Calculated properties

We ran r2SCAN+rVV10 on Au_5 on ML 1T-HfS2 (lowest-energy flat-lying configuration) (remark: the flat form isn't level) and found that its shortest Au-Au internuclear distance in the cluster is 2.63 Å, its min. distance to a surface sulfur atom is 2.35 Å, its Q_Bader of the cluster is 0.28 e, its total Hirshfeld spin moment of the cluster is 0.0 μ_B and its binding energy of the cluster to the surface, relative to the free cluster in the same frozen geometry (positive if bound) is 2.59 eV. When the aqueous cleavage of the Si-N bond of Si(OH)-NH at a corner of the cage Si4(NH)6, whose other corners bear H (a cluster model of silicon nitride) by water (helped by H3PO4) (3 further explicit waters, etchant at 1 mol/L, associative path) is calculated with ωB97M-V/SMD//B3LYP-D4 (remark: this method missed its lab check), the ΔE(IM3, adduct) relative to separated reactants is -102.1 kJ/mol, the electronic energy of the fourth transition state relative to the separated reactants (2 H transfers) is -80.5 kJ/mol, the electronic energy of INT4 (adduct) relative to the separated reactants is -102.6 kJ/mol, the electronic energy of the fifth intermediate (adduct) relative to the separated reactants is -95.6 kJ/mol, the electronic energy of the sixth transition state relative to the separated reactants (Si-N breaks) is -87.5 kJ/mol and the electronic energy of the product complex relative to the isolated reactants is -180.3 kJ/mol.